Q: What does r²SCAN give for Sr2PtIn6 [P-3m1]?
A: The a is 6.514 Å, the c is 6.402 Å, the crystal density is 7.477 g/cm^3, the average distance from each atom to its closest neighbor is 2.930 Å and the shortest interatomic contact is 2.789 Å.

Task: estimate the HSE result for Cu2SiSe3(010) surface [Cc, No. 9] (5.8 Å thick layer).
Answer: computed smallest direct gap 0.950 eV

Q: What does r²SCAN give for a Pt_Ge center in Fe3Ge [Fm-3m, No. 225] (1 out of 8)?
A: The a is 5.782 Å, the mean dopant-site bond length (CN = 8) is 2.534 Å and the volume change per atom is 1.546 %.

Q: What does GGA-PBEsol give for a vanadium atom occupying a Ti lattice site (next to 4 Co, 4 Ru and 6 Ti) in CuCoRuTi3 [P4mm, No. 99] (1 out of 12)?
A: The ΔE_sub is 0.96 eV.

Q: What does r²SCAN give for La2RuCo3 [P63/mmc] (remark: without LO-TO splitting)?
A: The ω_max(Γ) is 205 cm^-1.

Q: What does r²SCAN give for the (11-20) surface of RuNi2Cu2 [R-3m] (8.9 Å film)?
A: The average DOS within approximately ±0.2 eV of the Fermi level is 1.044 states/eV per atom.

Task: estimate the OFR2 result for a Li_Zn center (next to 4 Ag, 2 Al and 6 Zn) in AlZn5Ag2 [I4/mmm, No. 139] (1 out of 20) (remark: doubtful: it includes the strain energy of another functional's geometry).
Answer: ΔE_sub -0.77 eV

Q: What does r²SCAN give for the (010) surface of La3Mn2N5 [Immm] (5.6 Å film) (remark: not the ground state; doubtful)?
A: The vacuum work function is 3.10 eV.

Task: estimate the GGA-PBEsol result for Mg6FePd5In2 [C2/m] (far pair).
Answer: average DOS within approximately ±0.4 eV of the Fermi level 0.503 states/eV per atom, spin polarization around the Fermi energy -32.34 %, net spin magnetic moment per cell 2.817 μ_B, largest atomic spin magnetic moment 1.931 μ_B and pair binding energy (negative = bound) 0.107 eV

Task: estimate the GGA-PBEsol result for Mo10W3TiTa2 [Pmmm, No. 47] (remark: doubtful).
Answer: mixing enthalpy with respect to P42/mmc TaW2Mo5 and P42/mmc TaTi2Mo5 -27.09 meV per atom

Q: What does r2SCAN+D4 give for Al4Cu2Ag [Fmm2, No. 42]?
A: The average DOS within approximately ±0.4 eV of the Fermi level is 0.335 states/eV per atom.

Q: What does HSE give for a neutral In_Au center in In2AuBaGe [I4mm, No. 107] (25 atoms/cell)?
A: The average DOS within approximately ±0.4 eV of the Fermi level is 0.261 states/eV per atom.

Q: What does GGA-PBEsol give for Ag2Rh2Pt5 [Imm2]?
A: The bulk modulus is 239 GPa.

Q: What does GGA-PBEsol give for Cu3Ni3Co(11-20) surface [R3m, No. 160] (6.2 Å thick layer)?
A: The vacuum work function is 4.59 eV.

Q: What does MEAM (force field) give for the (100) surface of Nb5Fe [Cmmm] (9.1 Å film)?
A: The γ_surf is 2.26 J m-2.

Task: estimate the r²SCAN result for RhTi3(001) surface [Cmcm, No. 63] (17.5 Å thick layer).
Answer: γ_surf 2.18 J m-2

Task: estimate the r²SCAN result for Sn3TiSr(11-20) surface [P63/mmc, No. 194] (10.4 Å thick layer).
Answer: vacuum work function 4.14 eV

Q: What does MS0 give for a neutral Hf vacancy in HfIr4Al3 [P4/mmm] (32-atom cell, from the pure elements) (remark: doubtful: it includes the strain energy of another functional's geometry)?
A: The E_form is 4.24 eV.

Task: estimate the HSE result for a (10-11) slab of MoTa6 (thickness ≈ 8 Å, indexed as {653} in the underlying cubic cell, Nb substituted for the outermost Ta).
Answer: computed E_gap 0.00 eV

Q: What does MACE-MPA-0 (machine-learned potential) give for Co4Cr3Mn5Ge4 [P-43m, No. 215]?
A: The polycrystalline transverse sound velocity is 3.131 km/s and the Debye temperature derived from elastic moduli is 453.4 K.

Task: estimate the r²SCAN result for M-NbGdO4(010) surface (11.0 Å thick layer).
Answer: largest atomic spin magnetic moment 6.930 μ_B

Q: What does GGA-PBEsol give for Sn2Au3AgS4Te2 [P1, No. 1]?
A: The direction-averaged hole mass m_h (harmonic mean) is 1.004 m₀.

Task: estimate the v2-sregTM result for a (001) slab of Ga4Ir2Sc3 (slab thickness of about 14 Å, surface indexed in the ordered cell).
Answer: average DOS within approximately ±0.2 eV of the Fermi level 0.560 states/eV per atom

Task: estimate the HSE06+D3 result for Ga2TeSe [Pnma].
Answer: average volume per atom 28.2 A^3/atom